Task: estimate the PET-OMAD-S (machine-learned potential) result for In4ZnCa3N4 [I4mm, #107] (remark: doubtful: the cell and its end members may not have kept one structure).
Answer: energy of mixing from CaInN and ZnInN in the P4/nmm structure 57.80 meV/atom

Q: What does PET-OMAD-S (machine-learned potential) give for CaZnIn2N2 [Imma] (remark: doubtful: the cell and its end members may not have kept one structure)?
A: The energy of mixing from CaInN and ZnInN in the P4/nmm structure is 94.19 meV/atom.